Crystal; System; Functional; Remark; net GPC (Ru, 200 °C) [atoms/nm²]; net GPC (Ru, 300 °C) [atoms/nm²]
thermal atomic layer deposition of Ru on Ru(0001) using Ru(CH₂CHCHCH₂)(CO)₃, HI and H₂, pulsed in that order; doses: 10 Pa for 2 s then 100 Pa for 10 s then 100 Pa for 10 s, with 5 s purges; a mean-field microkinetic model on r2SCAN+rVV10//rev-vdW-DF2 (worse than guessing on published processes); "this model missed its lab check; the precursor already loosens a ligand as it lands; the model has no sink for the precursor's carbon, so any that stays limits growth; no growth of Ru, with solid C favoured; that may be false, as this functional puts deposition too far uphill"; 0.00; 0.00